DFT results

Within AMSET without the carriers' screening of phonons (r2SCAN's bands fitted to HSE06's, with spin-orbit coupling), TlLaF<sub>4</sub> (thallium lanthanum fluoride) (Pnma, no. 62) (temperature: 900, bands: hse06, carriers: electrons, doping: 19) is found to have a S (AMSET, n<sub>e</sub> = 10¹⁹ cm⁻³, T = 900 K) of -453 uV/K, an n-type PF_max at 900 K calculated with AMSET of 2.5 μW/(cm K²), a (S²σ)_max along the best-performing axis (n-type, T = 900 K, AMSET) of 6.4 μW/(cm K²), a best-to-worst-axis S²σ ratio at 900 K from AMSET, at the electron concentration that maximizes the best-axis S²σ of 527.0 and a maximum figure of merit zT under electron doping at 900 K using an assumed lattice thermal conductivity of 0.20.
Within AMSET without the carriers' screening of phonons (r2SCAN's bands fitted to HSE06's, with spin-orbit coupling), Sc4C3 (I-43d) (temperature: 900, bands: hse06, carriers: electrons, doping: 19) is found to have a S (AMSET, n<sub>e</sub> = 10¹⁹ cm⁻³, T = 900 K) of -496 uV/K, an n-type PF_max at 900 K calculated with AMSET of 22.6 μW/(cm K²), a (S²σ)_max along the best-performing axis (n-type, T = 900 K, AMSET) of 22.6 μW/(cm K²), a best-to-worst-axis S²σ ratio at 900 K from AMSET, at the electron concentration that maximizes the best-axis S²σ of 1.0 and a maximum figure of merit zT under electron doping at 900 K using an assumed lattice thermal conductivity of 1.06.
Within AMSET without the carriers' screening of phonons (r2SCAN's bands fitted to HSE06's, with spin-orbit coupling), Na2UTeO7 (Imma) (temperature: 900, bands: hse06, carriers: electrons, doping: 19) is found to have a S (AMSET, n<sub>e</sub> = 10¹⁹ cm⁻³, T = 900 K) of -499 uV/K, an n-type PF_max at 900 K calculated with AMSET of 0.6 μW/(cm K²), a (S²σ)_max along the best-performing axis (n-type, T = 900 K, AMSET) of 1.1 μW/(cm K²), a best-to-worst-axis S²σ ratio at 900 K from AMSET, at the electron concentration that maximizes the best-axis S²σ of 4.3 and a maximum figure of merit zT under electron doping at 900 K using an assumed lattice thermal conductivity of 0.05.
GaAlSb2 (P-4m2) was studied in AMSET without the carriers' screening of phonons (r2SCAN's bands fitted to HSE06's, with spin-orbit coupling), where its S (AMSET, n<sub>e</sub> = 10¹⁹ cm⁻³, T = 900 K) equals -286 uV/K and its intrinsic electron–polar-phonon scattering rate at 900 K equals 18.4 per ps.